Calculated properties

crystal & space group & functional & mean atomic volume [Å³ per atom] \\
\hline
Ti₂HfCN₂ & No. 139 & r²SCAN & 10.6 \\